Formula; Symmetry; Case; Functional; Average transverse strain [%]
Bi2RuFeO6; R3; +0.8% [0001] uniaxial strain; r2SCAN; -0.184
CoZnO3; R-3; +1% [0001] uniaxial strain; PBEsol; -0.256
GeSSe; P3m1; +1% [11-20] uniaxial strain; PBE+D3(BJ); -0.357
CuGaPCl; R3m; +4.5% uniaxial strain along [0001]; PBE; -0.727
CoPt2Ni2Si4; P3m1; +0.5% [0001] uniaxial strain; PBE; -0.098
Ga2AlAs3; I-4m2; +3% uniaxial strain along [110]; PBE; -0.866
GaScO3; R3c; -0.8% uniaxial strain along [11-20]; PBE; 0.278
CdHgTe2; P3m1; +1% uniaxial strain along [11-20]; PBEsol; -0.355
Sn2CGe; R3m; +1% [1-100] uniaxial strain; PBEsol; -0.276
GeSi2N4; R3m; -3% [0001] uniaxial strain; PBE; 0.391
BaSrTi2O6; P4mm; -1.6% [110] uniaxial strain; PBEsol; 0.519
Fe4CoNi3; I4/mmm; +3% [001] uniaxial strain; PBEsol; -1.204
IrPd2NiGe2; P-4m2; -1.6% [001] uniaxial strain; PBE; 0.652
Sc2InN3; I4/mmm; -1.5% uniaxial strain along [001]; PBE; 0.418
WMo2VS8; P3m1; +1% uniaxial strain along [11-20]; PBE+D3(BJ); -0.180
Fe2PCl; P4mm; -1% uniaxial strain along [110]; rev-vdW-DF2; 0.197
ordered MoSe1.5Te0.5; P3m1; -2.4% [11-20] uniaxial strain; PBE+D3(BJ); 0.434
LaGdO2S; P3m1; -1.5% [11-20] uniaxial strain; PBE; 0.473
PtNi2TeO6; R3; -1.6% [11-20] uniaxial strain; PBE; 0.667
Cs4BaBr6; R-3c; +2.4% uniaxial strain along [11-20]; PBE; -0.681
Tl2CdGeTe4; I-42m; -2% [001] uniaxial strain; PBEsol; 0.651
Lu4IrAuAg2; R-3m; -1.2% [0001] uniaxial strain; PBEsol; 0.362
In4Al2P3Sb3; P3m1; +2.25% uniaxial strain along [0001]; PBEsol; -0.493
ordered In0.5Al0.5N; P3m1; +2% [0001] uniaxial strain; PBE; -0.455